First-principles data

- HfZr3O8 (Pm), +2.4% biaxial strain in the (001) plane: DFT-LDA harmonic average of the effective mass of holes over crystal directions 3.323 m_e
- Sr2HfTiO6 (I4/m): DFT (PBE) (remark: doubtful) harmonic average of the effective mass of holes over crystal directions 1.840 m_e